formula & space group & functional & result \\
\hline
orthorhombic In2HfTeO8 & Cmmm, #65 & r2SCAN + SOC & valence-band spin-splitting energy 0.00 meV; VB spin-splitting coefficient α 0.00 eV Å; conduction-band spin splitting Δ_c 0.00 meV; conduction-band spin-splitting constant α 0.00 eV Å \\
Zr2Ni2GaBi & I-42d & r2SCAN + SOC & valence-band spin-splitting energy 0.00 meV; conduction-band spin splitting Δ_c 12 meV; conduction-band spin-splitting constant α 0.29 eV Å \\
trigonal CsAu3Se2 & P-3m1, #164 & r2SCAN + SOC & valence-band spin-splitting energy 0.00 meV; VB spin-splitting coefficient α 0.00 eV Å; conduction-band spin splitting Δ_c 0.00 meV; conduction-band spin-splitting constant α 0.00 eV Å \\
monoclinic BiCd(BF4)F6 & P21/c, #14 & r2SCAN + SOC & valence-band spin-splitting energy 0.00 meV; VB spin-splitting coefficient α 0.00 eV Å; conduction-band spin splitting Δ_c 0.00 meV; conduction-band spin-splitting constant α 0.00 eV Å \\